First-principles data

| compound | symmetry | system | theory | result |
|---|---|---|---|---|
| Sb2Si2O7 | Fd-3m | - | DFT-r2SCAN | electron effective mass 0.39 m0 |
| Sn3GeSi2 | P3m1 | -1% (10-10) biaxial strain | SevenNet-l3i5 (machine-learned potential) | average volume per atom 28.0 Å³/atom |
| HgSnSeTe | Pmm2 | - | DFT-PBEsol | average volume per atom 27.4 Å³/atom |
| AlGaIn2Sb4 | R3m | - | PET-OMat-S (machine-learned potential) | elastic tensor component C44 18.78 GPa |